ScSi in Cmcm, 0.2 at.% excess Si by r²SCAN + dilute-defect thermodynamics (remark: this method missed its lab check on diffusion in compounds) -> sum of effective vacancy formation and migration energies for Sc vacancy diffusion along b at 300 °C 3.50 eV, Arrhenius activation energy of Db for the Sc antisite-vacancy pair at 300 °C, including defect formation and migration 13.27 eV, apparent activation energy for b-axis diffusion at 300 °C, Sc interstitial mechanism, formation plus migration 8.97 eV